First-principles data

When the band of the wag of NH2 bonded to Ga (mixed with the rock of NH2 bonded to Ga; 6 modes per cell) on GaN(10-10), with one NH2 on each top Ga and one H on each top N (1.0 nm² cell) is calculated with DFT (PBEsol), the intensity-weighted centroid of the harmonic frequencies is 698 1/cm.
When a Ga atom (bonded to 4 O; 2.55 Å from the defect) at an O vacancy (charge +2; the missing O was bonded to 1 In and 3 Ga; nearest metals In at 2.0 Å, Ga at 2.3 Å, Ga at 2.5 Å, Ga at 2.6 Å and Ga at 2.9 Å) in amorphous ternary oxide containing indium and gallium in a mole ratio of 1 to 1 is calculated with HSE06 on r2SCAN geometries (remark: such values missed their lab check; a learned potential made the glass; the sign means little, as η is near 1), the C_Q (e²qQ/h) of ⁷¹Ga is -8.2 MHz.
When an In atom (with a share of the trapped electrons; neighbours O at 2.19, 2.20 and 2.22 Å; nearest metal In at 2.98 Å; 2.71 Å from the defect) at interstitial H (charge -1; as a hydroxyl; nearest metals Zn at 2.5 Å, Ga at 2.6 Å, In at 2.7 Å, Zn at 2.8 Å and Ga at 3.0 Å) in amorphous InGaZnO4 of low density (5.53 g/cm³) is calculated with HSE06 ΔSCF on r2SCAN geometries (remark: not checked against measurements; a learned potential made the glass; the structure isn't a minimum in HSE06; metals trap two of the electrons, and in HSE06 such forms are almost never as stable as charge +1; includes a lasting rearrangement of the glass; without the cell's charged background, about 0.2 eV higher per unit of positive charge), the In 3d binding energy relative to the average for indium in the defect-free film is 0.36 eV.
When the Σ9 (221) twin boundary in B20 CoSi is calculated with DFT (r2SCAN) (remark: r2SCAN probably overstates its magnetism), the radius of the largest empty sphere, measured to the nearest atom center is 1.96 Å.
We ran binary-encounter-Bethe (BEB) theory on Hartree-Fock orbitals with an ωB97M-V threshold on gaseous BrO2 (name: bromine dioxide) (remark: not checked against measurements; its ionization threshold is unsure) and found that its total ionisation cross section σ_ion for 100 eV electrons is 5.70 Å², its total ionisation cross section σ_ion for 200 eV electrons is 4.86 Å², its total ionisation cross section σ_ion for 500 eV electrons is 3.01 Å² and its total ionisation cross section σ_ion for 1000 eV electrons is 1.86 Å².
When a Ga atom (bonded to 4 O; 3.64 Å from the defect) at an O vacancy holding one H (charge -1; as H on metal; the missing O was bonded to 1 Ga and 3 Zn; nearest metals Ga at 1.7 Å, Zn at 2.0 Å, Zn at 2.7 Å, Zn at 3.1 Å and Zn at 3.2 Å) in amorphous InGaZnO_x (In/Ga/Zn molar ratio 1/3/6) is calculated with HSE06 on r2SCAN geometries (remark: such values missed their lab check; a learned potential made the glass; it may ionize in a larger cell; metals trap two of the electrons, and in HSE06 such forms are almost never as stable as charge +1), the C_Q (e²qQ/h) of ⁷¹Ga is -13.9 MHz.
When an excess hydrogen atom in a-WSi₂ (averaged over cells, excluding ZPE) is calculated with PBEsol on rescaled r2SCAN geometries (remark: not checked against measurements; a cell of the glass isn't fully settled; the chain of hops may not join up in DFT; for H in metallic glasses such barriers are mostly above the measured ones; a learned potential made the glass), the activation energy for permeation per atom relative to H₂ gas is 0.83 eV and the activation barrier for diffusion is 0.97 eV.
When the reaction Zn-O-H* + Hf(NMe2)4 → Zn-O-Hf(NMe2)3* + HNMe2 (next cycle's ligand exchange; following O-H* + ZnMe2 → O-ZnMe* + CH4 and then O-ZnMe* + H2O → O-Zn(OH)* + CH4; the grafted Zn is bonded to one O and one OH of the surface) on α-cristobalite SiO₂(101) with 4.9 single Si-OH groups per nm² (1.63 nm² surface cell) is calculated with r2SCAN+rVV10, the zero-point vibrational contribution to the activation energy out of the adsorbed precursor state is -0.12 eV, the ZPE contribution to the saddle-point energy relative to the separated reactants is -0.06 eV, the ZPE(adsorbed state before reaction) − ZPE(separated reactants) is 0.06 eV and the zero-point vibrational contribution to the energy of reaction, from isolated reactants to isolated products is 0.03 eV.
When the reaction Si-O + NH3 → Si-NH2 + H-O of one molecule with one Si-O bond in CH₂-bridged OSG (SiCOH) with CH₂ at 25% of the bridging sites (modeled as Si₃₂C₁₆O₄₈H₃₂) (transition state for one 1.62 Å Si–O bond chosen for a low TS energy, attacked Si bonded to 4 O, leaving O bonded to 2 Si with a bond angle of 135°) is calculated with r2SCAN+rVV10 (remark: the glass is a bond-switching model), the imaginary frequency ωi of the unstable mode in an otherwise rigid glass is 302 1/cm, the d(Si–O) between the attacked and leaving atoms is 2.33 Å, the distance of the molecule's nitrogen atom from the attacked silicon atom is 1.80 Å, the distance d(N–H) between the molecule's N and the H being transferred is 1.11 Å and the internuclear distance r from the migrating H to the leaving-group O is 1.45 Å.
When the production of OH⁻ plus ZnCl by dissociative attachment of a free electron to vapor-phase ZnCl(OH) is calculated with CCSD(T)//ωB97X-D3(BJ) (remark: not checked against measurements), the thermodynamic threshold energy at 0 K is 2.51 eV.
When C adlayer on the Ni(111) surface (surface cell area 0.85 nm²) is calculated with r2SCAN+rVV10//rev-vdW-DF2 (remark: not checked against measurements; the surface itself rearranges; its magnetic state may differ from rev-vdW-DF2's; may be far too high, as forms that rebuild the surface were set aside; the thin slab's top layer has slid), the mean energy of formation per adsorbate from CH₄(g) and H₂(g) at 13.0 per nm² is 2.06 eV.
When a Zn atom (bonded to 4 O; 3.45 Å from the defect) at an O vacancy (charge 0; the missing O was bonded to 1 In, 1 Ga and 1 Zn; nearest metals In at 1.1 Å, Zn at 1.8 Å, Ga at 2.9 Å, Zn at 3.1 Å and Zn at 3.3 Å) in amorphous InGaZnO_x (In/Ga/Zn molar ratio 1/1/4) is calculated with DFT (r2SCAN) (remark: such values missed their lab check; a learned potential made the glass), the C_Q(⁶⁷Zn) is 26.2 MHz and the electric field gradient asymmetry parameter is 0.29.
When the gallium–vacancy complex (GaZn–VZn) in wurtzite ZnO (charge +1, spin 1, about Cs symmetry, nucleus: Zn with 4 O at 1.94 to 2.00 Å, 2.0 Å from the atom with the most spin, mean of 2 alike, the lower in isotropic coupling's size of 2 such) is calculated with hybrid DFT (HSE06) (remark: the isotropic part lacks core polarization), the ⁶⁷Zn HFC tensor eigenvalue of least magnitude is -8.02 MHz, the ⁶⁷Zn principal hyperfine coupling constant (intermediate in magnitude) is -8.74 MHz and the zinc-67 hyperfine interaction along the principal axis of strongest coupling is -11.0 MHz.
When a surface Co atom (bonded to 7 Si, and to S of the adsorbate; 0.3 Å below the adsorbate-free surface's top heavy atom) beside intact adsorbed MeSH on adsorbate-free (111) surface of CoSi₂ with Si/Co/Si as its top three atomic layers (adsorbed at a surface density of 0.91 × 10¹⁴ per cm²) is calculated with RPBE ΔSCF on r2SCAN+rVV10 geometries (remark: its lab check passed, but had no case like this; its calibration, in a metal, may not carry over), the Co 2p3/2 core-level binding energy relative to EF (calibrated against one experimental peak) is 778.45 eV.
We ran r2SCAN+rVV10//rev-vdW-DF2 on the reaction Ru(Me-amd)(CO)* → Ru(CO)* + Me-amd* on Ru(0001) precovered with 9.8 O per nm² (1.02 nm² cell, Me-amd: N,N'-dimethylacetamidinate) (remark: the same calculation in rev-vdW-DF2 missed its lab check on clean surfaces' barriers; DFT didn't follow the whole path) and found that its forward barrier Ea,fwd, referenced to the adsorbed reactant is 1.02 eV and its activation barrier for the back reaction starting from separately adsorbed products is 1.08 eV.
When the fcc Al Σ21(4-21)[11-2] symmetric tilt GB is calculated with DFT (r2SCAN), the radius of the largest empty sphere, measured to the nearest atom center is 2.30 Å.
We ran optB88-vdW//rev-vdW-DF2 on AlH2(acac) adsorbed on Mo(110) (acac: acetylacetonate) (remark: the same calculation in rev-vdW-DF2 missed its lab check on binding energies; some starts fell apart, so it may be short-lived) and found that its ΔG_ads (harmonic approximation, 200 °C, 10 Pa) is -1.93 eV, its ΔG_ads (harmonic approximation, 300 °C, 10 Pa) is -1.61 eV and its ΔG_ads (harmonic approximation, 400 °C, 10 Pa) is -1.30 eV.
When bare NiAl(110) following fluorine adsorption, 4.3 × 10¹⁴ cm⁻² F added (0.92 nm² surface cell) is calculated with r2SCAN+rVV10 (remark: a rebuilt layer, which a real surface needn't reach; from a provisional projection), the average ICOHP of the intact Al–Ni back bonds before surface modification (lifted surface Al bonded to 3 added F) is -1.62 eV and the post-modification average ICOHP of the intact back-bonds to Ni from a raised surface Al coordinated to 3 added F is -1.91 eV.
We ran r2SCAN on HSE06 geometries on the magnesium–vacancy complex (MgHf–VO) in baddeleyite-type HfO₂ (charge +1, spin 1/2, on the O site with 3 Hf at a mean 2.08 Å, about C1 symmetry, nucleus: O with 3 Hf at 2.04 to 2.17 Å, 2.58 Å from the atom with the most spin) (remark: this charge is never the stable one) and found that its spin density integrated over the atom's Voronoi cell is 0.089 electrons.
When the gas-phase reaction BCl3(CO) → BCl3 + CO is calculated with r2SCAN-D4//PBE0-D3(BJ) (remark: this method missed its lab check), the bond dissociation enthalpy at 298 K is 2.8 kJ/mol.
When molybdenum-site germanium (GeMo) in Mo₃Si (Pm-3n) is calculated with RPBE (remark: not checked against measurements), the defect formation energy relative to the lowest-energy Ge site at the Mo-rich limit where a native defect becomes spontaneous is 3.49 eV, the defect formation energy relative to the lowest-energy Ge site at the Si-rich limit where a native defect becomes spontaneous is 0.02 eV and the E_f − E_f,min for Ge sites at mid-range chemical potentials is 1.76 eV.
When AlH₂F(a) → AlHF(a) + H(a) on the Al-terminated (110) face of Al₃Ti is calculated with r2SCAN+rVV10//rev-vdW-DF2 (remark: the same calculation in rev-vdW-DF2 missed its lab check), the forward barrier Ea,fwd, referenced to the adsorbed reactant is 0.42 eV and the transition-state energy referenced to the vapor-phase reactant is -1.69 eV.
When Ru(tmm) adsorbed on Ru/Si-terminated CsCl-type RuSi(110) (tmm: trimethylenemethane) is calculated with rev-vdW-DF2, the sum of net atomic Bader charges over the adsorbate is -0.50 e, the adsorption-induced work function change at a coverage of one adsorbate per 0.97 nm² is -0.63 eV and the highest harmonic vibrational frequency of the adsorbate is 3089 1/cm.
When the reaction Ir(cod)(Cp)* + H* → Ir(cod)* + CpH* on Ir(211) (cod: 1,5-cyclooctadiene) is calculated with RPBE//rev-vdW-DF2 (remark: the path may rise further; only an estimate, as no saddle converged), the energy barrier measured from the isolated adsorbed reactants is 0.18 eV.
When wurtzite-type AlN with La substituting 16.7% of the cations in c-axis-oriented columns (supercell of Al₄₀La₈N₄₈, σij = 0 for all components) is calculated with DFT (PBEsol), the piezoelectrically stiffened longitudinal sound velocity along the c axis is 9.13 km s⁻¹.
We ran r2SCAN + Boltzmann transport with a constant relaxation time on γ-Nb4N3 (I4/mmm) (r2SCAN structure) (remark: this method missed its lab check on Hall coefficients for a constant mean free path; a component's sign depends on the scattering that is assumed) and found that its ordinary low-field Hall coefficient RH for B ∥ a at 295 K (negative for electrons) is 0.308 ×10⁻¹⁰ m³/C, its low-field ordinary Hall coeff. (295 K, B ∥ c, n-type negative) is -0.690 ×10⁻¹⁰ m³/C and its orientationally averaged weak-field ordinary Hall coefficient at 295 K is -0.025 ×10⁻¹⁰ m³/C.
When the reaction InHCl₂(g) + e⁻ → InCl₂(g) + H⁻(g) is calculated with ωB97M-V//ωB97X-D3(BJ) (remark: not checked against measurements), the thermodynamic threshold energy at 0 K is 2.13 eV.
When O on N's site in a stack of monoclinic ZrO2(010) between TiN(001) electrodes with 5.5 more O per nm² (at a depth of 4.3 Å into the electrode from interface 1, bonded to 6 Ti, 9.2×10¹³ cm⁻²) is calculated with hybrid DFT (HSE06) (remark: one site in one model; not checked against measurements), the defect formation energy for electrons exchanged with the electrode Fermi level, with respect to O₂ and N₂ molecules is -1.49 eV.
When rutile TiO2 with 2 Al for Ti and 1 O vacancy in 8 formula units (lowest arrangement found, (100) film at +1% biaxial strain, space group P1, the ideal rutile cell's axes) is calculated with DFT (LDA) (remark: not checked against measurements; undoped rutile TiO2 comes out much too soft; includes local shifts around the defects), the average polar displacement of Ti along a is 0.034 Å, the average polar displacement of Ti along b is 0.037 Å, the mean Ti polar displacement ⟨uc⟩ is 0.046 Å and the P_ion (formal charges) is 12.4 μC/cm².
We ran PBE0-D3(BJ)/SMD//B3LYP-D4 on the aqueous cleavage of the Ge-Si bond of Ge(OSiH3)2(SiH3)-SiH3 (a cluster model of SiGe under its native oxide) by water (microsolvated by 3 additional waters, in pure water, direct adduct-free channel) (remark: this method missed its lab check; in ωB97M-V/SMD it lies below a neighboring minimum, so is no barrier from that side) and found that its Gibbs energy ΔG at 25 °C of transition state 2 (2 hydrogen transfers) referenced to infinitely separated reactants is 140.8 kJ/mol.
When a surface Al atom (bonded to 3 N, and to N of the adsorbate; level with the adsorbate-free surface's top heavy atom; one of 2 alike) beside intact adsorbed SiH(NMe2)3 on clean (10-10)-oriented AlN surface (adsorbed at a surface density of 1.08 × 10¹⁴ per cm²) is calculated with r2SCAN ΔSCF on r2SCAN+rVV10 geometries (remark: its lab check passed, but had no case like this; its calibration, in a metal, may not carry over; at best metastable, as a reacted form is lower), the aluminum 2p3/2 ionisation energy referred to the adsorbate-free surface's vacuum level after calibration against a single measured line is 77.96 eV.
When substitutional N on the O site in amorphous In-Ga-O (In:Ga = 1:2) (EF at the CBM, chemical potentials referenced to ½N₂ and ½O₂) is calculated with HSE06 (relaxed in HSE06) (remark: a learned potential made the glass; not checked against measurements, and a related check on crystals missed), the site-to-site standard deviation of the formation energy in charge state +1 is 0.45 eV, the site-to-site standard deviation of the formation energy in charge state 0 is 0.33 eV and the site-to-site standard deviation of the formation energy in charge state -1 is 0.42 eV.